Formula & Symmetry & Functional & Absorption cross section per unit volume of a small sphere in water from 400 to 700 nm [μm²/μm³] & Absorption cross section per unit volume of a small sphere in water from 700 to 1350 nm [μm²/μm³] \\
\hline
ZrCu₃Zn₉ & C2/m & DFT-r2SCAN & 15 & 4.2 \\
Y₂NbIr₄Ge₃ & P4̄m2 & DFT-r2SCAN & 11 & 5.6 \\
Nb₄SbS₈ & P6₃/mmc & DFT-r2SCAN & 8.4 & 3.0 \\
La₂Rh₂Sn & Immm & DFT-r2SCAN & 14 & 6.2 \\
TiNbAl & Pnma & DFT-r2SCAN & 11 & 4.0 \\
Ta₃RuB₇ & Cmcm & DFT-r2SCAN & 13 & 3.3 \\
Y3Ag2Al9 & Immm & DFT-r2SCAN & 11 & 3.9 \\
Fe₅Rh₄Ir & P4/mmm & DFT-r2SCAN & 9.5 & 4.9 \\
Y₂BiO₂ & I4/mmm & DFT-r2SCAN & 27 & 2.9 \\
Y₂TeSe & R3m & r2SCAN+rVV10 & 25 & 7.0 \\
TiVWIr & F4̄3m & DFT-r2SCAN & 8.8 & 2.0 \\
CePtAl & Pnma & DFT-r2SCAN & 18 & 5.1 \\